HISS + one-dimensional multiphonon theory with HSE06 coupling predicts that Li on Ga's site next to a vacancy of N in wurtzite GaN (P63mc) (net spin 0 μB at charge +1 and 1 μB at charge 0) (remark: one charge is never the lowest (negative U); such values missed their lab check badly, and real capture can be far faster) has a direct nonradiative multiphonon hole capture cross section at T = 300 K, initial charge state 0 of 1.6e-17 cm². harmonic transition-state theory on optB88-vdW//rev-vdW-DF2 predicts that the reaction Al(CH3CH(CH2)CH3)Cl2* → Al(CH3CH(CH2)CH3)Cl* + Cl* on Al/Ni-terminated NiAl(110) (remark: the same calculation in rev-vdW-DF2 missed its lab check on barriers) has a log10 of the forward rate constant in s⁻¹ at 200 °C of 7.6, a log10 of the forward rate constant in s⁻¹ at 300 °C of 8.6, a log10 of the forward rate constant in s⁻¹ at 400 °C of 9.3, a log10 of the backward rate constant in site⁻¹ s⁻¹ at 300 °C and unit coverages of 11.9 and a log10 of the probability of reaction per surface impingement from the gas at 300 °C of 0.0. HISS + transition-state theory with r²SCAN prefactors gives V_O in a-In-Ga-Zn-O (In:Ga:Zn = 2:1:3) (162-atom model no. 6) (remark: a learned potential made the glass; not checked against measurements; the highest saddle's energy is only estimated) an activation energy of the defect's diffusivity at charge +2, 100 to 400 °C of 1.49 eV and a log10 of the Arrhenius prefactor of the diffusivity in cm²/s for charge +2 between 100 and 400 °C of -2.0. transition-state theory on r²SCAN+rVV10 gives the reaction O-H* + Ru(dmbd)(CO)3 → O-Ru(CO)3(dmbd·H)* (Ru(dmbd)(CO)3 = tricarbonyl(2,3-dimethylbutadiene)ruthenium) at a full inhibitor layer of bis(dimethylamino)dimethylsilane (bound by SiMe2(NMe2)2 + H* → SiC4H12N* + C2H7N; 2.1 per nm²), less one molecule per cell, on a-SiO2 (4.1 OH/nm²) (1.45 nm² slab cell, gas phase at 10 Pa) (remark: not checked against measurements; one patch of a glass that a learned potential made; the reference layer relaxed to a lower form; the slab has a lower form; with estimated vibrations) a log10 of the first-order pre-exponential factor for reaction of the adsorbed species in s⁻¹ at 250 °C of 11.1 and a log10(k/s⁻¹) from the adsorbed state at 250 °C of -8.8.